Computed values

## Tc2TiO6 [C2/m, monoclinic]
r2SCAN results
formation energy: -2.2 eV per atom

## Be11SiB2C4 [P-4m2, tetragonal]
r2SCAN+rVV10 results
formation energy: -0.2 eV per atom